DFT results

InGaZnO4 in a low-density amorphous state at 5.24 g/cm³, Ga atom (bonded to 4 O; 2.79 Å from the defect) at an O vacancy holding one H (charge -1; as H on metal; the missing O was bonded to 2 In and 2 Zn; nearest metals In at 1.7 Å, Zn at 1.8 Å, In at 2.1 Å, Zn at 2.3 Å and Ga at 3.4 Å) by r²SCAN (remark: such values missed their lab check; a learned potential made the glass; it may ionize in a larger cell; metals trap two of the electrons, and in HSE06 such forms are almost never as stable as charge +1) → ⁷¹Ga NMR quadrupolar coupling parameter C_Q 15.2 MHz, EFG tensor asymmetry 0.43
the gas-phase reaction [InH2F]2 → 2 InH2F by CCSD(T)//PBE0-D3(BJ) (remark: not checked against measurements) → dissociation enthalpy ΔH at 298 K 195.8 kJ/mol
amorphous In-Ga-Zn oxide (In:Ga:Zn = 1:2:1), Ga atom (neighbours O at 1.83, 1.83 and 1.85 Å; H at 1.64 Å; nearest metal In at 3.09 Å; 1.64 Å from the defect) at an O vacancy holding one H (charge +1; as H on metal; the missing O was bonded to 1 In, 1 Ga and 1 Zn; nearest metals Ga at 1.7 Å, Zn at 1.9 Å, In at 2.9 Å, Zn at 3.5 Å and Ga at 3.5 Å) by HSE06 ΔSCF on r2SCAN geometries (remark: not checked against measurements; a learned potential made the glass; includes a lasting rearrangement of the glass; without the cell's charged background, about 0.2 eV higher per unit of positive charge) → Ga 2p chemical shift in binding energy, referenced to the average of all Ga sites in the defect-free film -0.02 eV
clean, unfunctionalized surface of amorphous Al2O3, tetrakis(dimethylamido)hafnium adsorbed on a full inhibitor layer of (dimethylamino)trimethylsilane (bound by SiMe3(NMe2) → SiC4H12N* + CH3*; 0.9 per nm²), 1.11 nm² cell, gas at 10 Pa by transition-state theory on r2SCAN+rVV10 (remark: not checked against measurements; one patch of a glass that a learned potential made; with estimated vibrations) → log10 of the fractional coverage of physisorbed or chemisorbed intact molecules in equilibrium with the gas at 250 °C, not counting reactions -5.6
freestanding (111)-oriented monoclinic HfO2 (P21/c) thin film with a thickness of 5 cation layers, with 4 × (O replaced by 2 F) on each face per 49 Å² cell by r2SCAN+rVV10 (remark: not checked against measurements) → mean bond distance for surface fluorine with 1 nearest-neighbour cation 1.89 angstrom, mean QTAIM charge of surface fluorine bonded to 1 cation -0.66 e, ⟨d_M–F⟩ for surface μ_2-F 2.14 angstrom, average net atomic charge (Bader) of surface fluorine with 2 cation neighbors -0.74 e, ⟨d_M–F⟩ for surface μ_3-F 2.23 angstrom, average net atomic charge (Bader) of surface fluorine with 3 cation neighbors -0.76 e
interstitial H at the coincidence interface of C54 TiSi2(001) with Ru(0001), one solute atom per 0.79 nm², matched at 1:3 surface cells, rotated by 29.9°, Ru strained by 2% and 1.4%, with a the shortest axis and c the longest by RPBE (remark: the same calculation in r2SCAN missed its lab check; an idealized interface, with no sites tried inside the Ru; the conductor would break within itself first) → Rice-Wang change in work of separation per solute atom, solute on the Ru fracture surface (negative if embrittling) -1.01 eV
OH adsorbed on GaN(0001), with OH on three in four of the top Ga atoms and H2O on the rest, coverage 0.95 per nm², reacted: OH2 (with H from the surface, unbound) by RPBE-D3//r2SCAN+rVV10 (remark: not checked against measurements; the slab has an unscreened polarization field; the surface is metastable, as it has a lower form; other products may be lower) → reactive adsorption energy from the gas (negative if exothermic) -0.82 eV
ZrO2 (polar orthorhombic, Pca2_1) co-doped with La on 3.12% and Al on 3.12% of cation sites, with charge-compensating vacancies on 1.56% of the O sublattice, stress-free, one quasi-random Zr30LaAlO63 cell by r2SCAN+rVV10 → average Bader charge per La atom 2.12 e, average Bader charge per Zr atom 2.68 e, average Bader charge per Al atom 2.58 e, average Bader charge per O atom -1.35 e
vacancy-compensated Cd-doped ZrO2 in the antipolar Pbca structure, 6.25% Cd on cation sites, 3.12% V_O on O sites, stress-free, one quasi-random Zr30Cd2O62 cell by r²SCAN (remark: not checked against measurements) → relative energy with respect to the ferroelectric Pca2_1 phase -12.6 meV per formula unit
gas-phase dissociation TiF4(SMe2) → TiF4 + Me2S by B2GP-PLYP-D3(BJ)//ωB97X-D3(BJ) (remark: not checked against measurements) → bond dissociation energy D_0 0.59 eV
dissociation of adsorbed NH3 into adsorbed NH2 and H on N-precovered Rh(111) (6.0 N atoms per nm²), 1.01 nm² cell by rev-vdW-DF2 (remark: this method missed its lab check on clean surfaces' barriers; the layer has a lower arrangement that the search missed) → energy barrier for the surface reaction from the adsorbed initial state 1.80 eV, transition-state level on the energy profile, with the gas-phase reactant as zero 0.40 eV, ΔE_TS relative to the clean surface (gas-phase reference for both) 0.17 eV
Si(111):F (1 F per top Si), etch step (*Si)SiF3 + H2O(g) → *SiH + SiF3(OH)(g) (H2O breaking the last Si-Si back bond; once the site has reacted with 2 F2), 1.15 nm² cell by HSE06-D3(BJ)//r2SCAN+rVV10 (remark: not checked against measurements; an adsorbed atom starts beneath the surface; may include the relief of strain in an etched pit; other bonds change too) → reaction energy from separated reactants to separated products -1.52 eV, final-state energy relative to the separated reactants (products still adsorbed) -1.93 eV, E_des of the gaseous product 0.41 eV
amorphous gallium zinc oxide with an atomic Ga:Zn ratio of 1:5, O atom (bonded to 1 Ga and 2 Zn at 1.83 to 1.98 Å) (the lower in coupling of 2 such), defect-free, quenched sample 2 by HSE06 on r2SCAN geometries (remark: such values missed their lab check; a learned potential made the glass) → ¹⁷O quadrupole coupling constant (C_Q) -4.60 MHz
reaction Cu(acac)2* → Cu(acac)* + acac* on Al-terminated θ-CuAl2(001) precovered with 1.1 acac per nm², 1.83 nm² cell, acac: acetylacetonate by rev-vdW-DF2 (remark: this method missed its lab check on clean surfaces' barriers; it may split as it lands; the barrier may be far too high, as the path may not begin at the reactant's lowest pose; the surface itself rearranges) → energy barrier for the surface reaction from the adsorbed initial state 1.22 eV
gallium monoarsenide (F-43m, #216), Zn_Ga at the Ga core of the 30° Shockley partial dislocation, Burgers vector 1/6⟨112⟩, line along ⟨110⟩, glide plane (111), core structure: glide set, with its core atoms paired along the line, one defect per 16.0 Å of line by r²SCAN (remark: this method missed its lab check in Si; includes the potential of a charged line, which depends on the cell) → E_b to the dislocation (E_b > 0 attractive), E_F − E_VBM = 0.18 eV 0.79 eV, E_b to the dislocation (E_b > 0 attractive), E_F − E_VBM = 0.88 eV 0.00 eV
aluminium antimonide (F-43m, #216), Cu at an interstitial site (Cu_i) by DD-RSH-CAM (remark: a lower state may be missing; a further charge may be stable; this method missed its lab check) → highest thermodynamically stable charge state 1 e